Simulation summary

formula	system	method	remark	out-of-plane lattice strain in the center of the film relative to bulk under the same in-plane strain [%]
a shorted capacitor of wurtzite Al0.67Sc0.33N (0001) between Ti-ended TiN(111) electrodes	8 cation planes thick, ordered alloy with zigzag chains of the rarer cation, rock-salt TiN strained to fit the film, single domain, with 1/3 O added for each outermost cation at its top interface, polarized away from the top interface	r2SCAN+rVV10	not checked against measurements; the electrode is strained by up to 5.6%; an interface reacted	1.4
capacitor at V = 0 (film: wurtzite ZnO (0001), both electrodes: VN (111) with V termination)	8 cation planes thick, rock-salt VN strained to fit the film, single domain	r2SCAN+rVV10	not checked against measurements; an electrode reconstructed; an interface reacted	0.4